Simulation summary

According to r2SCAN+rVV10, KSrBr3 (space group R-3) has an atomic volume of 38.2 Å3/atom.
According to r2SCAN+rVV10, NaSrTmCl6 (space group P-31c) has an atomic volume of 27.9 Å3/atom.
At the DFT-r2SCAN level, BaGeN (space group C2/m) shows an atomic volume of 23.3 Å3/atom.
According to r2SCAN+rVV10, KAgPo (space group P4/nmm) has an atomic volume of 31.8 Å3/atom.